Computed values

At the DFT (r2SCAN) level, LaIr$_2$AlB in Cmcm, #63 shows a reflectance (450 nm) of 46 %, a reflectance (550 nm) of 46 %, a reflectance (633 nm) of 49 % and a reflectance (650 nm) of 51 %. At the DFT (r2SCAN) level, Rh$_2$Bi$_3$ in R$\bar{3}$c, #167 shows an interband ε2 (0.5 eV) of 96, an interband ε2 (0.75 eV) of 59, an interband ε2 (1 eV) of 41, an interband ε2 (1.25 eV) of 40, an interband ε2 (1.5 eV) of 30 and an interband ε2 (2 eV) of 21. According to DFT (r2SCAN), Co$_3$Pd$_5$ in P4/mmm, #123 has a bulk modulus of 181 GPa. At the r2SCAN+rVV10 level, LaPuBr$_5$ in P2$_1$/m, #11 shows a mean electron mass of 3.20 electron masses.